Calculated properties

| Formula | Space group | Functional | Average volume per atom [Å³ per atom] |
|---|---|---|---|
| GaRhCl₆ (gallium rhodium chloride) | No. 5 | r²SCAN+rVV10 | 22 |